DFT results

Task: estimate the r2SCAN molecular dynamics result for the recoil ejection of Cl from the surface of initially bare Cu(111), then modified (added Cl: 6.1 per nm²) (kick along the outward normal to the Cl atom, which has 3 Cl-Cu bonds to the surface and is outermost, 0.66 nm² cell at 0 K, one trajectory after a recoil of 3.812 eV).
Answer: rise of the Cl (at 13.27 fs) 0.58 Å, rise of the Cl (at 24.9 fs) 1.03 Å, rise of the Cl (at 41.75 fs) 1.55 Å, rise of the Cl (at 63.04 fs) 2.08 Å and rise of the Cl (at 84.55 fs) 2.52 Å

Q: What does r2SCAN molecular dynamics give for the recoil ejection of Cl from the surface of initially bare TiN(100), then modified (N replaced by 3 Cl: 2.8 per nm²) (outermost Cl atom with 2 Cl-Ti bonds to the surface, 6.832 eV recoil along the outward surface normal, 0.71 nm² cell, 0 K, single trajectory) (remark: the fragment may still share charge with the slab where its flight was stopped)?
A: The rise of the Cl (at 8.76 fs) is 0.53 Å, the rise of the Cl (at 18.16 fs) is 1.06 Å, the rise of the Cl (at 26.5 fs) is 1.51 Å, the rise of the Cl (at 37.27 fs) is 2.04 Å, the rise of the Cl (at 48.99 fs) is 2.55 Å and the rise of the Cl (at 61.76 fs) is 3.05 Å.